DFT results

A gold-on-germanium substitution (AuGe) in cristobalite-like GeSe2 (I-42d, no. 122) was studied in r²SCAN+rVV10 (remark: the spin is unsure), where its Au local moment for q = +2 (PAW sphere) equals 0.14 μ_B, its Au local moment for q = 0 (PAW sphere) equals 0.10 μ_B and its Au local moment for q = -2 (PAW sphere) equals 0.24 μ_B.